Compound & System & Method & Remark & Result \\
\hline
initially clean diamond(100)-(2×1) with symmetric dimers after adsorption of 19.8 Cl atoms per nm² & removal of one surface atom as CCl4(g), 1.01 nm² supercell & RPBE//r2SCAN+rVV10 & not checked against measurements; a rebuilt layer, which a real surface needn't reach; an upper bound; r2SCAN+rVV10's magnetism here may be an artefact & ΔE$_{removal}$ at the most favorable site found, with any ligands drawn from the surface -1.76 eV \\
α-cristobalite SiO$_{2}$(101) surface with 4.9 single silanol groups per nm² & those unreacted O-H bonds that were held in place (6 per cell) around the step O-Hf(NEtMe)(OH)2* + H2O → O-Hf(OH)3* + HNEtMe (earlier: Hf(NEtMe)4 binds at O-H and loses NEtMe as HNEtMe, then H2O replaces the grafted group's NEtMe with OH, releasing HNEtMe (twice)), 1.6 nm² surface cell & finite-field PBEsol & not checked against measurements; the product may have lower forms; each bond is taken as a local mode & post-reaction IR intensity summed over their stretching modes, with the field perpendicular to the surface 538 km/mol \\